Nb₆Mo₅Rh(001) [Immm], thickness t = 13.5 Å; PBEsol; work function Φ: 4.6 eV
Cr₃GaC(110) [Cmcm], thickness t = 10.9 Å; PBEsol; work function Φ: 3.9 eV
HfNb₃CN₂(010) [Imm2], thickness t = 11.1 Å; N12; work function Φ: 3.0 eV
TaMoS3Te [P2/m], sheet, 2 layers; r²SCAN+rVV10; work function Φ: 5.9 eV
NbSiC2 [Pmn21], (100) surface, 9.5 Å film; r²SCAN; work function Φ: 4.2 eV
Sn₂AsTe(112̄0) [R3m], thickness t = 4.1 Å; SCAN+rVV10; work function Φ: 4.8 eV
rock-salt InAs [Fm-3m], (110) surface, 12.0 Å film; PBEsol; work function Φ: 4.7 eV [measured: InAs (F-43m): work function = 4.9 eV (single crystal, (110) face, cleaved facet)]
CaMn₂NP(100) [Cmcm], thickness t = 3.6 Å; HSE06; work function Φ: 2.9 eV